Computed values

TASK predicts that a Ga vacancy with added H near the interface of amorphous SiO2 on amorphous InGaZnO4 (model 2) (2.4 Å deep in a-InGaZnO4, measured from interface 1) (remark: one site in one model; the glass itself may hold the carrier; the defect moves or rebonds away from this site; includes a wider rearrangement of the stack; the same calculation in HSE06 missed its lab check) has an ε(+2/0) − E_VBM, a-InGaZnO4 of 0.84 eV and an ε(0/-2) − E_VBM, a-InGaZnO4 of 0.89 eV. DFT-HSE06 gives missing O atom near the interface of amorphous Al2O3 with amorphous InGaZnO4 (at a depth of 0.4 Å in amorphous Al2O3 from interface 2, with 2 Al and 2 In nearest neighbors) (remark: one site in one model; a metastable level; this method missed its lab check) an ε(+1/0) − E_VBM, a-InGaZnO4 of 2.49 eV, a trap depth below the conduction band of amorphous InGaZnO4, +1/0 transition of 0.13 eV, an ε(+1/0) − E_VBM, a-Al2O3 of 2.35 eV and a trap depth below the conduction band of amorphous Al2O3, +1/0 transition of 3.09 eV.